{"formula": "tetragonal copper beryllium gallium telluride (CuBe₂GaTe₄)", "sg": "I-42m", "xc": "Boltzmann equation in r2SCAN", "off-diagonal fraction κ_OD/κ_L at 300 K (BTE, r2SCAN) [%]": 0.40, "κ_L,max/κ_L,min at 300 K (r2SCAN, BTE)": 1.20, "minimum over directions of the r2SCAN lattice thermal conductivity (LTC) at 300 K [W m⁻¹ K⁻¹]": 17.5, "mean ratio of phonon line width to phonon frequency at 300 K (DFT-BTE, r2SCAN) [%]": 0.69, "mean κ_lat at T = 300 K obtained by solving the phonon Boltzmann equation with r2SCAN force constants [W m⁻¹ K⁻¹]": 19.81}
{"formula": "orthorhombic CaInON", "sg": "Pca2₁", "xc": "Boltzmann equation in r2SCAN", "off-diagonal fraction κ_OD/κ_L at 300 K (BTE, r2SCAN) [%]": 1.55, "κ_L,max/κ_L,min at 300 K (r2SCAN, BTE)": 1.79, "lattice thermal conductivity along the least conductive direction at 300 K (BTE, r2SCAN) [W m⁻¹ K⁻¹]": 11.79, "mean ratio of phonon line width to phonon frequency at 300 K (DFT-BTE, r2SCAN) [%]": 0.82, "average κ_L (r2SCAN, 300 K) [W m⁻¹ K⁻¹]": 16.3}
{"formula": "tetragonal Ga₂SiTe", "sg": "I-42d", "xc": "Boltzmann equation in r2SCAN", "off-diagonal fraction κ_OD/κ_L at 300 K (BTE, r2SCAN) [%]": 0.88, "κ_L,max/κ_L,min at 300 K (r2SCAN, BTE)": 1.12, "lattice thermal conductivity along the least conductive direction at 300 K (BTE, r2SCAN) [W m⁻¹ K⁻¹]": 10.92, "mean ratio of phonon line width to phonon frequency at 300 K (DFT-BTE, r2SCAN) [%]": 0.58, "mean κ_lat at T = 300 K obtained by solving the phonon Boltzmann equation with r2SCAN force constants [W m⁻¹ K⁻¹]": 11.82, "r2SCAN orientationally averaged lattice thermal conductivity κ_lat for 50 nm grains at 300 K [W m⁻¹ K⁻¹]": 4}
{"formula": "Sc3AlO6", "sg": "R-3", "xc": "Boltzmann equation in r2SCAN", "off-diagonal fraction κ_OD/κ_L at 300 K (BTE, r2SCAN) [%]": 4.50, "lattice thermal conductivity anisotropy κ_max/κ_min at 300 K (r2SCAN)": 1.13, "minimum over directions of the r2SCAN lattice thermal conductivity (LTC) at 300 K [W m⁻¹ K⁻¹]": 16.07, "mean phonon Γ/ω (r2SCAN, 300 K) [%]": 1.1, "mean κ_lat at T = 300 K obtained by solving the phonon Boltzmann equation with r2SCAN force constants [W m⁻¹ K⁻¹]": 17.50}